Computed values

B1 silicon carbide was studied in LDA, where its DOS near EF (about ±0.2 eV) equals 0.137 states/eV per atom.
Within LDA, CoI2 (P-3m1) is found to have a DOS near EF (about ±0.2 eV) of 0.890 states/eV per atom, a ⟨vF⟩ of 2.351 10⁵ m/s, a spin polarisation of the electronic states near the Fermi level of 86.73 % and a max. atomic spin moment ms of 0.847 μB.
Within PBEsol, rhombohedral HfTaC₂ (R3̄m, no. 166) is found to have a DOS near EF (about ±0.2 eV) of 0.278 states/eV per atom and a ⟨vF⟩ of 7.415 10⁵ m/s.
hexagonal Ni₂AsBi (P6̄m2, no. 187) (+0.75% (0001) biaxial strain) was studied in PBE, where its DOS near EF (about ±0.2 eV) equals 0.639 states/eV per atom and its ⟨vF⟩ equals 5.350 10⁵ m/s.
cubic YCd (Pm3̄m, no. 221) was studied in r2SCAN (remark: doubtful: the average over energy may be far from the value at the Fermi level itself, and can even change the other way), where its DOS near EF (about ±0.2 eV) equals 0.839 states/eV per atom.
Within PBEsol, tetragonal BaFe₂TiO₆ (P4/mmm, no. 123) (constrained to the BaFe₂ZrO₆ lattice) (remark: doubtful) is found to have a DOS near EF (about ±0.2 eV) of 0.632 states/eV per atom, a spin polarisation of the electronic states near the Fermi level of -72.81 % and a max. atomic spin moment ms of 2.427 μB.
tetragonal lithium zinc antimonide (P4/nmm, no. 129) was studied in PBE (remark: doubtful), where its DOS near EF (about ±0.2 eV) equals 0.077 states/eV per atom.
Within PBE, tetragonal AuCu₂ (I4/mmm, no. 139) (uniaxial [110] strain of +0.5%) is found to have a DOS near EF (about ±0.2 eV) of 0.303 states/eV per atom, a ⟨vF⟩ of 10.42 10⁵ m/s, an E(ε) − E(0) of 0.124 meV per atom and a tension-positive uniaxial stress of 0.469 GPa.
W4MoCAs4 (P3m1) was studied in PBE, where its DOS near EF (about ±0.2 eV) equals 0.494 states/eV per atom.
trigonal V₂CuAl (P3m1, no. 156) was studied in PBE, where its DOS near EF (about ±0.2 eV) equals 1.044 states/eV per atom, its ⟨vF⟩ equals 2.298 10⁵ m/s, its directionally averaged bare plasma frequency equals 3.678 eV, its ab-plane unscreened plasma frequency equals 3.754 eV, its c-axis unscreened plasma energy equals 3.520 eV and its product of resistivity and electron mean free path, averaged over directions equals 10.20 10⁻¹⁶ Ω m².
rhombohedral AuZn₃ (R3̄m, no. 166) (constrained to the AuAg₃ lattice) was studied in PBEsol (remark: doubtful), where its DOS near EF (about ±0.2 eV) equals 0.321 states/eV per atom and its ⟨vF⟩ equals 10.50 10⁵ m/s.
Within LDA, orthorhombic SrTaNb₂O₆ (Amm2, no. 38) (biaxially strained by -3% in the (100) plane, cell otherwise fixed) is found to have a DOS near EF (about ±0.2 eV) of 0.406 states/eV per atom, an E(ε) − E(0) of 36.40 meV per atom and an average of the two in-plane principal stresses (tension taken as positive) of -16.76 GPa.
A sheet of Pd2SeTe was studied in optB88-vdW, where its DOS near EF (about ±0.2 eV) equals 0.786 states/eV per atom.
Within PBEsol, orthorhombic Co₃Cu (Pmmm, no. 47) is found to have a DOS near EF (about ±0.2 eV) of 1.121 states/eV per atom, a ⟨vF⟩ of 2.742 10⁵ m/s, a spin polarisation of the electronic states near the Fermi level of -72.42 % and a max. atomic spin moment ms of 1.615 μB.
Within r2SCAN, rhombohedral In₂AsSb (R3̄m, no. 166) is found to have a DOS near EF (about ±0.2 eV) of 0.518 states/eV per atom.
Within optB88-vdW, trigonal CdHgAsCl (P3m1, no. 156) is found to have a DOS near EF (about ±0.2 eV) of 0.170 states/eV per atom and a ⟨vF⟩ of 3.469 10⁵ m/s.